Computed values

Q: What does PBEsol give for a single Co adatom on Bi-substituted Cu(111) (Bi in 1/4 of the top layer) (remark: the same calculation in r2SCAN+rVV10 missed its lab check on metal adatoms; the added element's arrangement is assumed)?
A: The adsorption energy from the free atom (negative if bound) is -3.466 eV.